First-principles data

Compound; System; Theory; Remark; ⁷¹Ga quadrupolar coupling constant C_Q [MHz]
InGaZnO4 in the amorphous state; Ga atom (bonded to 4 O at 1.80 to 1.92 Å), melt-quench model no. 4, without defects; HSE06 on r2SCAN geometries; "such values missed their lab check; a learned potential made the glass"; 23.2